PET-OMAD, Reuss's bound at 300 K (on a structure that the potential relaxed and DFT didn't) predicts that tetragonal CaCu₂Si₂ in I4/mmm has a MLIP-predicted bulk modulus (Reuss average) at 300 K of 82 GPa. When CaCu2Si2 (I4/mmm) is measured, the bulk modulus is 93 GPa. phonons alone in r2SCAN, at 300 K gives LaY2Ag3 in P-3m1 an electron MFP at 300 K from r²SCAN of 4.7 nm. r2SCAN+rVV10 predicts that Li4B3C in P-3m1 has a magnetic moment of 0.00 Bohr magnetons per atom. phonons alone in PBEsol, at 300 K predicts that LaMg2P2 in P-3m1 has an electron mean free path λ (300 K) of 6.6 nm. an independent-particle absorption spectrum (r2SCAN, shifted to HSE06's gap) predicts that tetragonal K₄SeS in I4₁/amd has a birefringence at 589 nm of 0.000, a refractive index n (λ = 589 nm) of 1.86 and a computed energy of the absorption threshold above the fundamental gap of 0.17 eV. r²SCAN gives monoclinic Li₃TlCl₆ in C2/m a static relative permittivity of 12.5. r2SCAN+D4 gives YGeTe4 in P4/nmm a magnetic moment of 0.00 Bohr magnetons per atom. PBEsol predicts that cubic ScMgAu₂ in Fm-3m (wavelength: 633, thickness: 10) has a b* value of 12, a chroma in the L*a*b* color space of 12, a solar absorptance of a flat surface of 30 %, a luminous transmittance in daylight (10 nm film) of 47 %, a hyperbolic bandwidth of 0.00 eV and a difference in %R between polarizations (λ = 633 nm) of 0 points. Boltzmann equation in r2SCAN gives RbInMo2O8 in R-3 (temperature: 300) an average κL (r2SCAN, 300 K) of 1.09 W/(m·K). r2SCAN+rVV10 gives BaGaSnH in P3m1 a ρ_calc of 5.70 g/cc, an energy relative to competing phases of -16 meV/atom and a cohesive energy per atom of 3.41 eV per atom. r²SCAN gives tetragonal ThUB₂₄ in P4/mmm an atomic volume of 8.2 A^3/atom. r²SCAN gives orthorhombic Tl₂CaO₄ in Cmc2₁ (spin-unpolarized) an E_f of -1.49 eV per atom. PBEsol gives cubic VMoRuGa in F-43m an E_f of -0.16 eV per atom. PBEsol gives cubic RhBe₄Ge in F-43m an Allen–Dynes logarithmic average frequency of 29.7 meV, a London penetration depth λL in the clean limit of 52 nm, a clean-limit coherence length of 6132 nm and an electron–phonon coupling constant times mean square phonon energy of 628 meV². PBEsol gives TaSiTe in P4/nmm an atomic volume of 20.6 A^3/atom. DD-r2SCANH with spin-orbit coupling gives hexagonal lanthanum fluoride selenide in P6₃/mmc a smallest vertical gap relative to the band gap Eg, both from DD-r2SCANH of 0.00 eV. HSE06 predicts that cubic rubidium niobate in Pm-3m has a computed direct band gap of 3.28 eV, a ρ_calc of 5.77 g/cc and an energy relative to competing phases of 107 meV/atom. r2SCAN+rVV10 gives orthorhombic ZrTiNi₂H₆ in Amm2 a ρ_calc of 5.99 g/cc, an energy relative to competing phases of 7 meV/atom, a cohesive energy per atom of 3.90 eV per atom and a density of states at the Fermi energy of 0.27 per eV per atom. HSE06 predicts that tetragonal lithium aluminum telluride in I-42d has a computed direct band gap of 3.12 eV, a ρ_calc of 4.01 g/cc and an energy relative to competing phases of -68 meV/atom. r2SCAN+rVV10, from the optical spectrum predicts that orthorhombic CaAu in Cmcm has a plasma frequency of the conduction electrons of 4.91 eV. r²SCAN predicts that orthorhombic BaPtCd₂ in Cmcm has a ρ_calc of 8.85 g/cc, an energy relative to competing phases of -21 meV/atom, a cohesive energy per atom of 3.06 eV per atom and a density of states at the Fermi energy of 0.48 per eV per atom. HSE06 gives monoclinic LiSrB₃S₆ in Cc a computed bandgap energy of 3.92 eV. HSE06 gives rhombohedral diiodine hexaoxide in R-3 a computed bandgap energy of 1.47 eV. r²SCAN predicts that AcZnSnH in P3m1 has a mh* along the heaviest direction of 0.44 m_0, a density of states effective mass of holes mdh of 0.26 m_0, an energy separation to the next band at the valence band maximum of 0.00 eV, a minimum energy spacing between the highest and second-highest valence bands near the band edge of 0.00 eV, an electron–hole directional contrast of 3.4 and an average effective mass of the heavier carrier of 0.44 m_0. r2SCAN+rVV10, an upper bound predicts that monoclinic LiSb₃O₇ in Pc has a barrier height ΔE for switching the polarization from +P to −P of 4.0 meV/atom. Boltzmann equation in PET-MAD, on a structure that the potential relaxed and DFT didn't gives monoclinic calcium bromide chloride in P2₁/c (temperature: 300) an average phonon thermal conductivity at 300 K from Boltzmann transport with an ML potential of 1.29 W/(m·K), a lattice contribution to the thermal conductivity at 300 K, maximum over all directions (Boltzmann transport, machine-learnt potential) of 1.42 W/(m·K), a smallest principal value of the MLIP-based BTE lattice thermal conductivity tensor at 300 K of 1.17 W/(m·K), a highest-to-lowest directional ratio of lattice thermal conductivity κl at 300 K obtained by solving the BTE with a machine learning potential (MLP) of 1.22, a direction-averaged LTC in the isotopically pure limit at 300 K (MLP-based phonon BTE) of 1.30 W/(m·K) and a phonon ⟨Γ/ω⟩ at 300 K (MLIP, BTE) of 4.2 %. r²SCAN gives CaCd(SeCN)4 in C2 an E_f of -0.13 eV per atom. r2SCAN, of the electrons alone, at long wavelengths gives glaserite-type K₃TmV₂O₈ an optical index n of 1.779 and an optical anisotropy Δn of 0.008. r2SCAN+rVV10 gives tetragonal Sc₂VO₄(AsO₄) in I-4m2 a ρ_calc of 4.12 g/cc, an energy relative to competing phases of 1 meV/atom and a cohesive energy per atom of 6.12 eV per atom. HSE06 predicts that perovskite sodium antimonate in Pnma has a computed bandgap energy of 3.03 eV. In experiments on NaSbO3 (ilmenite, R-3), the band gap is 3.6 eV. r²SCAN predicts that Cu3In7Sn2S16 in Pmm2 has an E_f of -0.66 eV per atom. a calculation of effective masses (r2SCAN on HSE06+D3's structure, without spin-orbit coupling) predicts that monoclinic Te₂ICl in C2/m has an effective hole mass mh* along the direction of smallest mass of 0.71 m_0, a mh* along the heaviest direction of 1.71 m_0, an energy separation to the next band at the valence band maximum of 0.21 eV, a minimum interband spacing to the next-higher band over near-edge electron states of 0.32 eV, a minimum energy spacing between the highest and second-highest valence bands near the band edge of 0.00 eV and a r2SCAN mean effective mass m* of the heavier carrier type of 1.14 m_0.